Computed values

TaScEu₂N₄ (space group P2/m) | DFT-r2SCAN | volume per atom: 13.1 Å3/atom